Calculated properties

Calculations on a Ti atom (in Cl3Ti; bonded to 3 Cl, and to 2 O of the surface) of the adsorbed product of the step O-H* + TiCl4 → O-TiCl3* + HCl on hydroxylated rutile SnO2(110) (OH_t 4.7 nm⁻², OH_br 4.7 nm⁻²) (coverage 0.78 per nm²) with PBEsol ΔSCF on r²SCAN+rVV10 geometries (remark: its lab check passed, but had no case like this; its calibration, in a metal, may not carry over; the product may have lower forms; less sure for a transition metal in a compound) yield a Ti 2p3/2 BE (vs. E_vac of the adsorbate-free surface, one-point calibration to experiment) of 462.31 eV.
With HSE06 hybrid DFT, we obtain for a Zr atom (bonded to 1 H at 1.88 Å and 8 O at 2.11 to 2.62 Å; bonded to the added H; 4.0 Å into the orthorhombic Hf0.5Zr0.5O2 from the interface) at interstitial H (charge -1; 4.2 Å into the orthorhombic Hf0.5Zr0.5O2 from the interface) in a stack of orthorhombic Hf0.5Zr0.5O2(100) on amorphous SiO2 (remark: one small model of the interface; the alloy is an ordered stand-in) a zirconium partial atomic charge (IAO scheme, ground state) of 1.50 e.
Calculations on the recoil ejection of Cl from the surface of clean Cu(110) surface after addition of 11.2 Cl/nm² (kick along the outward normal to the Cl atom, which has 2 Cl-Cu bonds to the surface and is outermost, 0.72 nm² cell at 0 K, one trajectory after a recoil of 4.817 eV) with r²SCAN molecular dynamics yield a potential energy gain after 10.17 fs of 0.48 eV, a potential energy gain after 21.81 fs of 1.33 eV, a potential energy gain after 34.98 fs of 2.01 eV, a potential energy gain after 49.89 fs of 2.46 eV, a potential energy gain after 66.52 fs of 2.77 eV and a potential energy gain after 84.66 fs of 3.00 eV.
With HSE06 hybrid DFT, we obtain for Se vacancy filled by CH3 in a freestanding 2H-MoSe2 monolayer (remark: the same atoms are lower as another defect; such values missed their lab check) a trap level Et − Ev (+/0) of 1.00 eV, a trap depth Ec − Et (+/0) of 0.98 eV, a (+1/0) charge transition level relative to the vacuum level of -4.73 eV, a trap level Et − Ev (0/-) of 1.80 eV, a trap depth Ec − Et (0/-) of 0.18 eV and a (0/-1) charge transition level relative to the vacuum level of -3.92 eV.
Calculations on F_O in low-density a-InGaZnO4 (5.53 g/cm³) (charge +1, as a fluoride ion, with F bonded to Zn at 1.99 Å, Ga at 2.00 Å, In at 2.41 Å) with r2SCAN meta-GGA (remark: a learned potential made the glass) yield a harmonic frequency of the defect's highest localized mode with the host clamped of 391 1/cm and a net atomic charge of that F from Bader analysis of -0.79 e.
Calculations on a C atom (in C12H16HfN; bonded to H, 2 C and Hf; one of 8 alike) of the adsorbed product of the step O-Hf(MeCp)2(OMe)* + NH3 → O-Hf(MeCp)2(NH2)* + MeOH (earlier: Hf(MeCp)2Me(OMe) binds at O-H and loses Me as CH4) on OH-terminated α-cristobalite SiO2(101) bearing 4.9 single Si–OH groups per square nanometer (coverage 0.61 per nm²) with HSE06 ΔSCF on r²SCAN+rVV10 geometries (remark: not checked against measurements; the product may have lower forms) yield a core-level C 1s binding-energy shift (relative to C bonded to H, 2 C and Hf in gaseous Hf(MeCp)2Me(OMe), a mean over 4 such atoms) of 0.38 eV.
Calculations on the reaction 2 Co(iPr-dad)2(g) + SiHCl3(g) → Co2Si(s) + 21/2 C2H4(g) + 8 HCN(g) + 3 CH4(g) + 3 HCl(g) (iPr-dad: 1,4-diisopropyl-1,4-diazabutadiene) with ωB97M(2) with measured sublimation enthalpies and rev-vdW-DF2's formation energy of the solid (remark: the same calculation in ωB97M-V missed its lab check) yield a reaction enthalpy at 298 K of 15.98 eV.
With rev-vdW-DF2, we obtain for the bilayer of WSSe (S-W-Se from the bottom) over WSSe (Se-W-S from the bottom) along the sliding path from AbA BcB to AbA CaC (at +2% biaxial strain, sites lettered from the bottom, anions in capitals) (remark: the same calculation in r2SCAN+rVV10 missed its lab check; sensitive to the choice of valence shells) a shear soliton width (Frenkel-Kontorova model) of 3.75 nm.